DFT results

compound; space group; system; theory; electron affinity [eV]
KTiS2; #166; (11-20) face, 3.7 Å film; PBEsol; 3.15